DFT-r2SCAN run on GdPt2Sn in P63/mmc, (0001) surface finished: surface energy = 1.4 J/m²
DFT-r2SCAN run on SmNbN2 in Pnma, neutral N vacancy (remark: 4f moments left out) finished: change of the net moment by a vacancy = 0.00 μB
RPBE run on TiCo2B4 in No. 71, (112) slab (remark: on (112), next to Co) finished: barrier to splitting adsorbed H2 in RPBE = 0.14 eV, transition-state energy for splitting H2 in RPBE = -0.02 eV
derived from r2SCAN, and from the RPA on the lowest face (on RPBE's orbitals, with r2SCAN's relaxation) run on CaPo in Fm-3m finished: Griffith toughness by the RPA = 0.211 MPa √m
r2SCAN+rVV10 run on Ba3Sr4O7 in No. 71, (107) slab finished: semilocal electron affinity = 0.62 eV, semilocal ionisation energy = 3.42 eV
DFT-r2SCAN run on Ag3AuIn in Pnma finished: magnetic moment = 0.0 μB per atom
DFT-r2SCAN run on La4Ag3Ga in Amm2 finished: formation energy = -0.3 eV per atom
DFT-r2SCAN run on Y2Pd5Ga5 in No. 47 finished: shear modulus = 49 GPa, Young's modulus = 129 GPa
DFT-r2SCAN run on Zr3TaSe8 in R-3m finished: computed band gap = 0.0 eV
r2SCAN+rVV10 run on Cu4ZrTe4 in No. 121, (105) slab finished: surface energy = 0.6 J/m²
DFT-r2SCAN run on GdPdIn in Pnma, (110) surface finished: surface energy = 1.1 J/m²
r2SCAN+rVV10 run on LaBiO3 in No. 15 finished: volume = 19 Å³ per atom